{"compound": "Rb2YBiO4", "space_group": "P2/m, no. 10", "method": "r²SCAN shifted to the HSE06 gap+SOC", "RI (λ = 589 nm, ⊥ ab plane)": 2.09, "refractive index at 589 nm for light polarized along b": 2.22, "refractive index at 589 nm for light polarized along a": 2.26}
{"compound": "La2Te2S", "space_group": "Ibam, no. 72", "method": "r²SCAN+rVV10 shifted to the HSE06 gap", "refractive index at 589 nm for light polarized along a": 3.03, "refractive index at 589 nm for light polarized along b": 3.43, "refractive index nc at 589 nm": 3.16}
{"compound": "ordered Hg0.5Cd0.5I2", "space_group": "P-4m2, no. 115", "method": "r²SCAN+rVV10 shifted to the HSE06 gap", "n(E ⊥ c) at 589 nm": 2.35, "refractive index nc at 589 nm": 2.39}
{"compound": "NaFeAs2O7", "space_group": "C2, no. 5", "method": "r²SCAN+U shifted to the HSE06 gap", "principal refractive index at 589 nm (22° from a)": 1.85, "principal index of refraction at λ = 589 nm with vibration direction 34° from c": 1.88, "refractive index at 589 nm for light polarized along b": 1.89}
{"compound": "Fe2RuI8", "space_group": "C2/m", "method": "r²SCAN+U+rVV10 shifted to the HSE06 gap", "principal index of refraction at λ = 589 nm with vibration direction 41° from c": 2.16, "refractive index at 589 nm for light polarized along b": 2.39, "principal refractive index at 589 nm (41° from a)": 3.76}
{"compound": "BaNi2F8", "space_group": "C2, no. 5", "method": "r²SCAN+U shifted to the HSE06 gap", "index of refraction at 589 nm almost perpendicular to the ab-plane": 1.71, "refractive index at 589 nm for light polarized along b": 1.80, "principal refractive index at 589 nm (9° from a)": 1.84}
{"compound": "Ge3(BF4)F5", "space_group": "P21/c, no. 14", "method": "r²SCAN+rVV10 shifted to the HSE06 gap", "refractive index at 589 nm for light polarized along b": 1.63, "principal refractive index at 589 nm (20° from a)": 1.66, "principal index of refraction at λ = 589 nm with vibration direction 12° from c": 1.67}
{"compound": "Cs2Pa3ReO12", "space_group": "R-3m", "method": "r²SCAN shifted to the HSE06 gap", "n(E ⊥ c) at 589 nm": 2.11, "refractive index nc at 589 nm": 2.09}
{"compound": "CuZnMnSnSe4", "space_group": "I-4, no. 82", "method": "r²SCAN+rVV10 shifted to the HSE06 gap", "n(E ⊥ c) at 589 nm": 2.75, "refractive index nc at 589 nm": 3.09}
{"compound": "Ag2BeSnSe4", "space_group": "I-42m", "method": "r²SCAN+rVV10 shifted to the HSE06 gap", "n(E ⊥ c) at 589 nm": 2.39, "refractive index nc at 589 nm": 3.12}
{"compound": "Na6MnO4", "space_group": "P63mc", "method": "r²SCAN+U shifted to the HSE06 gap", "n(E ⊥ c) at 589 nm": 1.90, "refractive index nc at 589 nm": 1.84}
{"compound": "Gd3(BO3)2F3", "space_group": "C2/c, no. 15", "method": "r²SCAN shifted to the HSE06 gap", "refractive index at 589 nm for light polarized along a": 1.72, "refractive index at 589 nm for light polarized along b": 1.73, "RI (λ = 589 nm, ⊥ ab plane)": 1.75}
{"compound": "CeTh4O10", "space_group": "R-3m", "method": "r²SCAN shifted to the HSE06 gap", "n(E ⊥ c) at 589 nm": 2.17, "refractive index nc at 589 nm": 2.16}
{"compound": "PbRhIO6", "space_group": "P312", "method": "r²SCAN shifted to the HSE06 gap+SOC", "n(E ⊥ c) at 589 nm": 2.50, "refractive index nc at 589 nm": 2.29}
{"compound": "BaAuSbSe3", "space_group": "P21/m", "method": "r²SCAN+rVV10 shifted to the HSE06 gap", "refractive index at 589 nm for light polarized along a": 3.78, "RI (λ = 589 nm, ⊥ ab plane)": 3.83, "refractive index at 589 nm for light polarized along b": 3.95}
{"compound": "C3H2CuN7", "space_group": "P21/c, no. 14", "method": "r²SCAN+rVV10 shifted to the HSE06 gap", "principal index of refraction at λ = 589 nm with vibration direction 37° from c": 1.74, "principal refractive index at 589 nm (53° from a)": 2.10, "refractive index at 589 nm for light polarized along b": 2.14}